DFT results

the gas-phase ion-pair formation e⁻ + Hf(vinyl)(NMe2)3 → Hf(NMe2)3⁺ + C2H3⁻ + e⁻
functional: r2SCAN-D4//ωB97X-D3(BJ)
remark: not checked against measurements
thermochemical threshold energy at 0 K: 8.42 eV

gas-phase dissociative electron attachment e⁻ + SbH(tBu)2 → Sb(tBu)2 + H⁻
functional: ωB97M-V//ωB97X-D3(BJ)
remark: not checked against measurements
thermochemical threshold energy at 0 K: 2.07 eV